| Crystal | Space group | System | Method | Remark | Result |
|---|---|---|---|---|---|
| tetragonal NbAs (niobium arsenide) | I41md, no. 109 | free-standing (112) nanofilm (thickness 1.13 nm), 10 atomic planes, different top and bottom terminations (top: Nb), ordered array of 3.2 H adatoms per nm² on the upper surface | RPBE on rescaled r2SCAN geometries | functionals differ widely on its moments; a lower magnetic state may have been missed | maximum magnetic moment per atomic site 0.32 Bohr magnetons; min. on-site moment μ_min (negative if antiparallel to μ_max) -0.02 Bohr magnetons; sum of local magnetic moments per 21-atom cell 0.53 Bohr magnetons |
| trigonal Ta2N (tantalum nitride) | P-3m1, no. 164 | free-standing [0001] nanowire (d = 0.79 nm), 18 atoms per unit cell, composition Ta12N6 | r²SCAN | magnetic here, unlike the bulk, perhaps spuriously | maximum magnetic moment per atomic site 0.26 Bohr magnetons; min. on-site moment μ_min (negative if antiparallel to μ_max) -0.18 Bohr magnetons; sum of local magnetic moments per 18-atom cell 0.84 Bohr magnetons |